Calculated properties

CCSD(T)//ωB97X-D3(BJ) gives the gas-phase ion-pair formation e⁻ + LaCl2(OMe) → LaCl2⁺ + OCH3⁻ + e⁻ (remark: not checked against measurements) a minimum energy thermochemically required for the reaction at 0 K of 9.47 eV.